Task: estimate the GGA-PBEsol result for Hg₅S₃Se₂ (R3̄m, no. 166) (same cell size and shape as Pb₅S₃Se₂).
Answer: mean distance to the closest neighbouring atom 2.889 Å and mean Hg-site bond distance (CN = 6) 2.997 Å

Task: estimate the GGA-PBE result for NbWAl₁₀ (P312, no. 149) (biaxially strained by +1.5% in the (0001) plane, cell otherwise fixed).
Answer: mean distance to the closest neighbouring atom 2.786 Å, shortest center-to-vertex distance in the Nb coordination polyhedron 2.821 Å and maximum first-shell bond length around niobium 2.904 Å

Task: estimate the PBE+D3(BJ) result for MoSTe (R3m, no. 160) (biaxially strained by +2.4% in the (0001) plane, cell otherwise fixed).
Answer: mean distance to the closest neighbouring atom 2.536 Å, shortest center-to-vertex distance in the S coordination polyhedron 2.441 Å and maximum first-shell bond length around sulfur 2.441 Å

Task: estimate the PBE+D3(BJ) result for Hf₂ZrNbSe₈ (P3̄m1, no. 164) (same cell size and shape as Hf₂ZrNbS₈).
Answer: mean distance to the closest neighbouring atom 2.617 Å and mean Se-site bond distance (CN = 3) 2.618 Å

Q: What does GGA-PBE give for Ba₃TaSn₂O₉ (P4/mmm, no. 123) (same cell size and shape as Ba₃TaTi₂O₉)?
A: The mean distance to the closest neighbouring atom is 2.183 Å and the mean Sn-site bond distance (CN = 6) is 2.054 Å.

Task: estimate the GGA-PBE result for Si₃N₄ (I4̄3d, no. 220) (same cell size and shape as Ge₃N₄).
Answer: mean distance to the closest neighbouring atom 1.857 Å and mean Si-site bond distance (CN = 4) 1.857 Å

Task: estimate the r2SCAN meta-GGA result for WMoGe₂Si₂ (Cm, no. 8) (biaxially strained by +2.4% in the (010) plane, cell otherwise fixed).
Answer: mean distance to the closest neighbouring atom 2.654 Å, shortest center-to-vertex distance in the Si coordination polyhedron 2.647 Å and maximum first-shell bond length around silicon 2.829 Å

Q: What does r²SCAN+rVV10 give for WMo₃S₃Te₅ (Cm, no. 8) (under +1.2% shear between [010] and [001])?
A: The mean distance to the closest neighbouring atom is 2.530 Å, the shortest center-to-vertex distance in the W coordination polyhedron is 2.381 Å and the maximum first-shell bond length around tungsten is 2.381 Å.